## clean W(110) surface, C atom (bonded to H and 2 C, and to W of the surface; one of 2 alike) of intact adsorbed benzotriazole, adsorbate coverage of 0.88 per nm²
r2SCAN ΔSCF on r2SCAN+rVV10 geometries results
remark: not checked against measurements
core-level C 1s binding-energy shift (relative to C bonded to H and 2 C in gaseous benzotriazole, a mean over 2 such atoms, after adding the adsorbate-free surface's work function): -1.68 eV
initial-state part of the C 1s shift (relative to C bonded to H and 2 C in gaseous benzotriazole, a mean over 2 such atoms, after adding the adsorbate-free surface's work function): 1.00 eV
final-state (screening) part of the C 1s shift (relative to C bonded to H and 2 C in gaseous benzotriazole, a mean over 2 such atoms, after adding the adsorbate-free surface's work function): -2.68 eV